Computed values

ordered Ge0.5Si2.5C (Pmm2, No. 25) by r²SCAN (remark: without LO-TO splitting) → highest zone-center phonon frequency 675 cm⁻¹